Simulation summary

When NbCo2Te3 (niobium cobalt telluride) (P21/m) is calculated with rVV10, the a-axis lattice constant is 7.590 angstrom, the b is 3.779 angstrom, the unit cell dimension c is 10.32 angstrom, the crystallographic density D_x is 7.000 g/cm^3, the mean nearest-neighbour distance is 2.586 angstrom and the angle between the a and c axes of the conventional cell is 108.0 deg. We ran r²SCAN on AlGa5As4Sb2 (Pmm2) and found that its a-axis lattice constant is 4.125 angstrom, its b is 4.127 angstrom and its unit cell dimension c is 17.46 angstrom. When ordered In0.25Ga0.25Al0.5P (R3m) is calculated with r²SCAN, the a-axis lattice constant is 3.937 angstrom and the unit cell dimension c is 38.74 angstrom. We ran r²SCAN on Sb substituting for Te (site 2 of 2) in Pb2SeTe (Imma) (25% Sb) and found that its a-axis lattice constant is 8.957 angstrom, its b is 12.65 angstrom, its doped-site bond distance d_avg, averaged over the 6 nearest neighbours is 3.117 angstrom and its change in average atomic volume is -1.718 %. When ordered Cd0.6Hg0.4Se0.4Te0.6 (Cm) is calculated with r²SCAN, the a-axis lattice constant is 15.01 angstrom, the b is 4.546 angstrom and the unit cell dimension c is 11.07 angstrom. When Pb incorporated on the Sn sublattice (Pb(Sn)) (7-fold site) in intermetallic Pt3Sn4 (R-3m) (Pb doping level: 6.25%) is calculated with r²SCAN, the a-axis lattice constant is 4.305 angstrom, the unit cell dimension c is 28.04 angstrom, the doped-site bond distance d_avg, averaged over the 7 nearest neighbours is 2.950 angstrom and the change in average atomic volume is 0.806 %. When AlB2-type ZrB2 is calculated with r²SCAN, the a-axis lattice constant is 3.168 angstrom and the unit cell dimension c is 3.552 angstrom. Experimentally, it has a = 3.167 Å (AlB2 type). We ran r2SCAN+rVV10 on Sc incorporated on the In sublattice (Sc(In)) in Bi2Te3-type In2Te3 (site fraction 1/14) and found that its a-axis lattice constant is 4.259 angstrom, its unit cell dimension c is 29.61 angstrom, its doped-site bond distance d_avg, averaged over the 6 nearest neighbours is 2.949 angstrom and its change in average atomic volume is 0.574 %.